Calculated properties

crystal & space group & case & functional & remark & result \\
\hline
the gas-phase reaction SiH3(NMe2) → SiH3 + NMe2 & - & - & PBE0-D3(BJ) & - & R(Si-N_LG) in the reactant, LG = leaving group 1.717 Å; cumulative Wiberg-Mayer bond order of the leaving ligand to the remaining fragment 0.89; k_rel (relaxed force constant) of the bond undergoing dissociation 412 N/m; total Bader charge of the departing ligand in the reactant complex -0.77 e; electronic bond dissociation energy without fragment relaxation 374 kJ/mol \\
free-standing (111) slab of polar orthorhombic (Pca21) HfO₂ with 8 cation layers & - & polar axis ∥ c, uncapped, with in-plane lattice relaxation, areas quoted as cut & r2SCAN+rVV10 & not checked against measurements & polar displacement at the film center normalized to the bulk value (along the bulk polar direction) 76 %; magnitude of the in-plane cation–anion polar displacement at the film center 0.221 Å; polar displacement Δz (cation minus anion) in the central layers of the slab, toward the positive surface 0.064 Å \\
SiCl₂I₂(ads) on the mixed Si–Ti termination of C54-TiSi₂(131) (unit cell edges a < b < c) & - & - & rev-vdW-DF2 & this method missed its lab check; an adsorbate has partly split; some starts fell apart, so it may be short-lived & ΔE_ads (negative for stable adsorption) -2.67 eV; E_f (vs. HCl(g), SiH₄(g), HI(g), H₂(g)) -5.54 eV \\
a single C adatom on Pd(111) & - & - & DFT (PBEsol) & - & adatom–Pd bond length (shortest) at the lowest-barrier diffusion transition state 1.81 Å; transition-state height above the clean surface's topmost atom, for the lowest-barrier hop 0.78 Å; Bader charge at the transition state of the lowest-barrier hop -0.25 e; absolute Hirshfeld spin moment of the adatom at the saddle point of the easiest hop 0.00 Bohr magnetons \\
freestanding Hf₀.₅Zr₀.₅O₂ membrane with (010) faces and 6 cation layers, derived from the monoclinic P21/c polymorph & - & layer-by-layer Hf/Zr alternation, 1 O-to-NH substitution(s) per surface in a 27 Å² cell & LDA on r2SCAN+rVV10 geometries & not checked against measurements & γ_surf (mean of both faces, relative to the crystal and free NH3 and H2O at 0 K) 2.3 J m⁻²; relative energy ΔE with the bulk m-phase (P21/c) and isolated NH₃ and H₂O at 0 K as reference states 630.3 meV per cation; E(products) − E(reactants) per O replaced by NH when the bare slab reacts with NH₃ and liberates H₂O 1.051 eV \\
α-PbO2-type TiO2 with 2 In for Ti and 2 Sb for Ti in 8 formula units & - & lowest arrangement found, stress-free & r2SCAN+rVV10 & this method missed its lab check; these methods wrongly put other TiO2 phases below rutile; the α-PbO2-type cell's phonons weren't tested & total-energy difference (this phase minus rutile) -63.4 meV per formula unit \\
amorphous Ga₂O₃ & - & O atom (bonded to 2 Ga; 3.16 Å from the defect) at an O vacancy (charge 0; the missing O was bonded to 4 Ga; nearest metals Ga at 1.4 Å, Ga at 2.0 Å, Ga at 2.1 Å, Ga at 2.2 Å and Ga at 3.4 Å) & LAK on r2SCAN geometries & such values missed their lab check; a learned potential made the glass & C_Q (e²qQ/h) of ¹⁷O 4.55 MHz \\
decomposition of chemisorbed or physisorbed CH₃CCHCCH to surface-bound CH₂CCHCCH and H on Al/Ir-terminated IrAl(110) & - & - & RPBE//rev-vdW-DF2 & not checked against measurements & reaction energy with each species adsorbed separately 0.25 eV \\
a-In–Ga–Zn–O with cation ratio In:Ga:Zn = 5:1:6 & - & In atom (bonded to 5 O; 3.95 Å from the defect) at an O vacancy holding one H (charge +1; as H on metal; the missing O was bonded to 1 In, 1 Ga and 2 Zn; nearest metals Ga at 1.8 Å, Zn at 2.0 Å, In at 2.1 Å, Zn at 2.7 Å and Zn at 3.0 Å) & DFT (r2SCAN) & such values missed their lab check, which had only other elements; a learned potential made the glass & ¹¹⁵In quadrupolar coupling constant C_Q 188 MHz; asymmetry parameter of the nuclear quadrupole interaction 0.55 \\
aqueous half-reaction [IrCl6]²⁻ + e⁻ ⇌ [IrCl6]³⁻ & - & - & ωB97M-V/SMD//B3LYP-D4 with no outer waters and a literature proton hydration energy & this method missed its lab check; the method's mean absolute error on like measurements is 0.49 V & E° vs SHE 0.84 V \\
Au1 In2 Na1 & Cmcm, orthorhombic & after r2SCAN structural relaxation, unit cell with a < c < b & DFT (PBEsol) & - & Sharvin conductance per unit area through the (111) plane 0.460 ×10¹⁵ S/m² \\
a-Cu₈₀O₂₀ & - & static configuration from a melt quench & r2SCAN + Kubo-Greenwood on PBEsol geometries & this method missed its lab check on glasses; a learned potential made the glass & zero-temperature resistivity 279 uOhm cm \\
dissociative electron attachment to gas-phase CH₂=CHCN forming CHCHCN⁻ + H & - & parent molecule: acrylonitrile & PBE0-D3(BJ)//ωB97X-D3(BJ) & not checked against measurements & thermochemical threshold at 0 K 2.90 eV \\
antipolar orthorhombic (Pbca) HfO2 with Sr on 3.12% of the cation sites and compensating vacancies on 1.56% of the O sites & - & clamped to the polar phase's (111) plane at 0% biaxial strain, in its own lowest orientation, one quasi-random Hf31SrO63 cell & DFT (r2SCAN) & not checked against measurements & calculated bandgap energy (counting any defect levels) 4.8 eV \\
adsorbed C₂H₄ on TMS-capped α-cristobalite SiO₂(101), 2.4 O-TMS/nm² and 2.4 OH/nm² & - & 0.61 intact molecules per nm² & ωB97M-V//r2SCAN+rVV10 & not checked against measurements; one of several forms of this termination & binding energy to the surface (negative if bound) -0.36 eV \\
MgO (magnesia) & - & As_{O}, q = +1, S = 2/2, without phonon–carrier scattering, n_def = 1×10²⁰ cm⁻³ & r2SCAN + T-matrix and Boltzmann transport & this method missed its lab check on dopants that give free carriers; the defect's scattering is probably a little low; leaves out scattering by the defect's spin or reorientation & phononic thermal conductivity k_ph at 200 K 46.6 W/m·K; phononic thermal conductivity k_ph at 400 K 26.7 W/m·K; phononic thermal conductivity k_ph at 600 K 18.5 W/m·K \\